First-principles data

- MoO2 (R3m): r²SCAN+U+rVV10 per-axis rms displacement of Mo atoms from equilibrium at 0 K 0.029 angstrom, per-axis rms displacement of O atoms from equilibrium at 0 K 0.049 angstrom
- Ag3F8 (P2_1/c, no. 14): r²SCAN per-axis rms displacement of Ag atoms from equilibrium at 0 K 0.041 angstrom, per-axis rms displacement of F atoms from equilibrium at 0 K 0.069 angstrom
- Y2TeO6 (P2_1/c, no. 14): r²SCAN per-axis rms displacement of Y atoms from equilibrium at 0 K 0.036 angstrom, per-axis rms displacement of Te atoms from equilibrium at 0 K 0.029 angstrom, per-axis rms displacement of O atoms from equilibrium at 0 K 0.056 angstrom
- sodalite-type Li4Be3(PO4)3Br: r²SCAN per-axis rms displacement of Li atoms from equilibrium at 0 K 0.085 angstrom, per-axis rms displacement of Be atoms from equilibrium at 0 K 0.059 angstrom, per-axis rms displacement of P atoms from equilibrium at 0 K 0.039 angstrom, per-axis rms displacement of O atoms from equilibrium at 0 K 0.055 angstrom, per-axis rms displacement of Br atoms from equilibrium at 0 K 0.052 angstrom
- Ag4Au4In (I4/mmm, no. 139): r²SCAN per-axis rms displacement of Ag atoms from equilibrium at 0 K 0.042 angstrom, per-axis rms displacement of Au atoms from equilibrium at 0 K 0.037 angstrom, per-axis rms displacement of In atoms from equilibrium at 0 K 0.041 angstrom
- KInBr4 (Pnna): r²SCAN+rVV10 per-axis rms displacement of K atoms from equilibrium at 0 K 0.071 angstrom, per-axis rms displacement of In atoms from equilibrium at 0 K 0.048 angstrom, per-axis rms displacement of Br atoms from equilibrium at 0 K 0.061 angstrom
- CsBe4(BO3)3 (Pnma): r²SCAN per-axis rms displacement of Cs atoms from equilibrium at 0 K 0.045 angstrom, per-axis rms displacement of Be atoms from equilibrium at 0 K 0.058 angstrom, per-axis rms displacement of B atoms from equilibrium at 0 K 0.051 angstrom, per-axis rms displacement of O atoms from equilibrium at 0 K 0.055 angstrom
- BaFeF4 (Cmc2_1, no. 36): r²SCAN+U per-axis rms displacement of Ba atoms from equilibrium at 0 K 0.041 angstrom, per-axis rms displacement of Fe atoms from equilibrium at 0 K 0.044 angstrom, per-axis rms displacement of F atoms from equilibrium at 0 K 0.070 angstrom
- Na2Ni3(PO4)2(OH)2 (C2/m): r²SCAN+U per-axis rms displacement of Na atoms from equilibrium at 0 K 0.078 angstrom, per-axis rms displacement of Ni atoms from equilibrium at 0 K 0.040 angstrom, per-axis rms displacement of H atoms from equilibrium at 0 K 0.125 angstrom, per-axis rms displacement of P atoms from equilibrium at 0 K 0.040 angstrom, per-axis rms displacement of O atoms from equilibrium at 0 K 0.058 angstrom
- BiTeSe (C2/m): r²SCAN+rVV10 per-axis rms displacement of Bi atoms from equilibrium at 0 K 0.040 angstrom, per-axis rms displacement of Te atoms from equilibrium at 0 K 0.042 angstrom, per-axis rms displacement of Se atoms from equilibrium at 0 K 0.046 angstrom
- ordered In0.75Al0.25P (P-43m, no. 215): r²SCAN per-axis rms displacement of In atoms from equilibrium at 0 K 0.040 angstrom, per-axis rms displacement of Al atoms from equilibrium at 0 K 0.052 angstrom, per-axis rms displacement of P atoms from equilibrium at 0 K 0.049 angstrom
- manganic phosphate (C2/c, no. 15): r²SCAN+U per-axis rms displacement of Mn atoms from equilibrium at 0 K 0.040 angstrom, per-axis rms displacement of P atoms from equilibrium at 0 K 0.038 angstrom, per-axis rms displacement of O atoms from equilibrium at 0 K 0.055 angstrom
- Y2CSe (R3m, no. 160): r²SCAN per-axis rms displacement of Y atoms from equilibrium at 0 K 0.036 angstrom, per-axis rms displacement of C atoms from equilibrium at 0 K 0.062 angstrom, per-axis rms displacement of Se atoms from equilibrium at 0 K 0.040 angstrom
- ThPb3 (Pm-3m, no. 221): r²SCAN per-axis rms displacement of Th atoms from equilibrium at 0 K 0.041 angstrom, per-axis rms displacement of Pb atoms from equilibrium at 0 K 0.038 angstrom
- FeCo (Fd-3m, no. 227): r²SCAN per-axis rms displacement of Fe atoms from equilibrium at 0 K 0.038 angstrom, per-axis rms displacement of Co atoms from equilibrium at 0 K 0.038 angstrom
- C2HN3 (Cmc2_1, no. 36): r²SCAN per-axis rms displacement of C atoms from equilibrium at 0 K 0.042 angstrom, per-axis rms displacement of H atoms from equilibrium at 0 K 0.121 angstrom, per-axis rms displacement of N atoms from equilibrium at 0 K 0.043 angstrom
- Ba2MgBiSb (Cmc2_1, no. 36): r²SCAN+rVV10 per-axis rms displacement of Ba atoms from equilibrium at 0 K 0.043 angstrom, per-axis rms displacement of Mg atoms from equilibrium at 0 K 0.064 angstrom, per-axis rms displacement of Bi atoms from equilibrium at 0 K 0.038 angstrom, per-axis rms displacement of Sb atoms from equilibrium at 0 K 0.041 angstrom
- KLi6TaO6 (R-3m): r²SCAN per-axis rms displacement of K atoms from equilibrium at 0 K 0.061 angstrom, per-axis rms displacement of Li atoms from equilibrium at 0 K 0.076 angstrom, per-axis rms displacement of Ta atoms from equilibrium at 0 K 0.028 angstrom, per-axis rms displacement of O atoms from equilibrium at 0 K 0.055 angstrom
- CaMnSi2O6 (C2/c): r²SCAN+U per-axis rms displacement of Ca atoms from equilibrium at 0 K 0.050 angstrom, per-axis rms displacement of Mn atoms from equilibrium at 0 K 0.043 angstrom, per-axis rms displacement of Si atoms from equilibrium at 0 K 0.041 angstrom, per-axis rms displacement of O atoms from equilibrium at 0 K 0.056 angstrom
- Cs5As2Br12 (R-3m, no. 166): r²SCAN+rVV10 per-axis rms displacement of Cs atoms from equilibrium at 0 K 0.053 angstrom, per-axis rms displacement of As atoms from equilibrium at 0 K 0.046 angstrom, per-axis rms displacement of Br atoms from equilibrium at 0 K 0.055 angstrom
- Li2ThP2 (P-3m1): r²SCAN per-axis rms displacement of Li atoms from equilibrium at 0 K 0.090 angstrom, per-axis rms displacement of Th atoms from equilibrium at 0 K 0.030 angstrom, per-axis rms displacement of P atoms from equilibrium at 0 K 0.050 angstrom
- DyCo(CN)6·4H2O (Cmcm, no. 63): r²SCAN+rVV10 per-axis rms displacement of Dy atoms from equilibrium at 0 K 0.034 angstrom, per-axis rms displacement of Co atoms from equilibrium at 0 K 0.039 angstrom, per-axis rms displacement of C atoms from equilibrium at 0 K 0.064 angstrom, per-axis rms displacement of O atoms from equilibrium at 0 K 0.081 angstrom, per-axis rms displacement of N atoms from equilibrium at 0 K 0.076 angstrom, per-axis rms displacement of H atoms from equilibrium at 0 K 0.158 angstrom
- orthorhombic perovskite scandium chromite: r²SCAN+U per-axis rms displacement of Sc atoms from equilibrium at 0 K 0.042 angstrom, per-axis rms displacement of Cr atoms from equilibrium at 0 K 0.035 angstrom, per-axis rms displacement of O atoms from equilibrium at 0 K 0.053 angstrom
- V2(SO4)3 (C2/c): r²SCAN+U per-axis rms displacement of V atoms from equilibrium at 0 K 0.039 angstrom, per-axis rms displacement of S atoms from equilibrium at 0 K 0.040 angstrom, per-axis rms displacement of O atoms from equilibrium at 0 K 0.061 angstrom